Computed values

DFT (r2SCAN) gives K₄NiGe₄ (space group I4̄) an average volume per atom of 34.2 Å^3/atom. DFT (r2SCAN) gives Nb9Se (space group C2/m) (no spin) a crystal density of 8.33 g/cm3, a crystal binding energy relative to isolated atoms of 6.19 eV atom⁻¹ and an electronic density of states at the Fermi level N(EF) of 1.07 per eV per atom. DFT (r2SCAN) predicts that Rb₂Li₂SnO₄ (space group P1̄) has a net magnetization of 0.00 μB per atom. DFT-PBE predicts that ordered Zr₀.₂Ti₀.₈N (space group R3̄m) has a formation energy of -1.68 eV atom⁻¹. r2SCAN+U gives KCr2F6 (space group C2/c) an average volume per atom of 15.5 Å^3/atom. r2SCAN+U gives KUOsO6 (space group F-43m) a net magnetization of 0.00 μB per atom. DFT (r2SCAN) gives CuFeO(PO₄) (space group Pnma) a largest altermagnetic band splitting of 0.22 eV, an average altermagnetic spin splitting of 0.019 eV and an energy of the lowest non-altermagnetic order relative to the lowest altermagnetic order of 23.3 meV per magnetic atom. DFT (r2SCAN) gives ordered K₀.₅Na₀.₅AlH₄ (space group R3̄) a net magnetization of 0.00 μB per atom. r2SCAN+U+rVV10 predicts that Tl3MnBr5 (space group C2/m) has a net magnetization of 0.00 μB per atom. rev-vdW-DF2 predicts that Al₂SbAsO₆ (space group R3) has a net magnetization of 0.00 μB per atom. DFT (r2SCAN) predicts that Ba8Ta3V3O23 (space group R3m) has an average volume per atom of 14.7 Å^3/atom. r2SCAN+rVV10 predicts that SrNiF₆ (space group R3̄m) has a formation energy of -2.79 eV atom⁻¹.